DFT (r2SCAN) predicts that orthorhombic intermetallic CaNi2Cu10 (space group Fmmm, no. 69) has a 3d orbital population per Ni atom (occupied states) of 9.0, a mean energy of the filled nickel 3d states measured from the Fermi level of -1.67 eV, a 3d orbital population per Cu atom (occupied states) of 9.8 and a mean energy of the filled copper 3d states measured from the Fermi level of -3.02 eV.
DFT (r2SCAN) gives orthorhombic intermetallic Ti3V2Mo3 (space group Immm, no. 71) an EFG tensor eigenvalue V_zz for V of 1.63 ×10²¹ V/m², a (V_xx − V_yy)/V_zz at the V site of 0.53, an abs(C_Q) for V of 2.05 MHz and a highest nuclear quadrupole resonance frequency of vanadium of 0.427 MHz.
r2SCAN + SOC gives triclinic Ba6Ti2Nb10Si8O51 (space group P1, no. 1) a VB spin splitting of 1 meV and a CB spin splitting of 0.00 meV.
r2SCAN+rVV10 predicts that C4H10CuN2O4 (space group C2/m) has an electron effective mass at 3° from the a axis of 14 m₀ and an electron mass parallel to the b-axis of 42 m₀.